First-principles data

We ran r²SCAN on MgBeZnTe3 (No. 156) and found that its enthalpy of formation is -0.64 eV/atom.
When AgHg2InSe2S2 (Fmm2) is calculated with rVV10 (remark: doubtful: it includes the strain energy of another functional's geometry), the enthalpy of formation is -0.28 eV/atom.
We ran rVV10 on a two-dimensional structure of Mn2NiO8 (No. 147) (1 layer) and found that its enthalpy of formation is -1.25 eV/atom.
When Ba3SrHf2Se8 (Pm) is calculated with r²SCAN, the enthalpy of formation is -1.99 eV/atom.
When SrPdSb (No. 187) is calculated with HSE (remark: doubtful: it includes the strain energy of another functional's geometry), the enthalpy of formation is -1.05 eV/atom.
We ran SOGGA on In2AlN2As (Imm2) (remark: doubtful: it includes the strain energy of another functional's geometry) and found that its enthalpy of formation is -0.24 eV/atom.
We ran MACE-MPA-0 (machine-learned potential) on orthorhombic gersdorffite (nickel sulfarsenide) and found that its enthalpy of formation is -0.34 eV/atom.
We ran PET-OMat-S (machine-learned potential) on HfZr2STe5 (No. 8) (remark: doubtful: it includes the strain energy of another functional's geometry) and found that its enthalpy of formation is -0.99 eV/atom.
When MnAu5Cu6 (No. 71) is calculated with HSE (remark: doubtful: it includes the strain energy of another functional's geometry), the enthalpy of formation is -0.11 eV/atom.
When ordered ScTiSi0.5Ge0.5 (No. 74) is calculated with MS-PBEl (remark: doubtful: it includes the strain energy of another functional's geometry), the enthalpy of formation is -0.71 eV/atom.
We ran r²SCAN on BeCu2Br4 (No. 121) and found that its enthalpy of formation is -0.79 eV/atom.
When TiIn (Pmma) is calculated with GGA-PBEsol, the enthalpy of formation is -0.15 eV/atom.